Cu4Zn4Ga intermetallic (I4/mmm) by r²SCAN -> mean atoms-in-molecules (AIM) charge on Cu -0.10 e, mean atoms-in-molecules (AIM) charge on Zn 0.12 e, mean atoms-in-molecules (AIM) charge on Ga -0.05 e